Computed values

DFT (r2SCAN) predicts that magnesium-doped AlP (F-43m) with a dopant concentration of 7.6×10²⁰ atoms/cm³ (3.12% of the aluminum replaced) (periodic charge-neutral doping, pristine r2SCAN lattice constants, SOC not included) (remark: not checked against measurements) has a theoretical undoped band-gap energy E$_{g0}$ of 1.933 eV.
harmonic transition-state theory on rev-vdW-DF2 gives the reaction TiCp2* → Ti(Cp)* + (Cp)* on Si-terminated TiSi(210) (axes b < c < a) (remark: this method missed its lab check on barriers; DFT didn't follow the whole path) a log₁₀(k_−1/s⁻¹), reverse step, per site with θ = 1 for each reacting adsorbate, T = 300 °C of 4.5.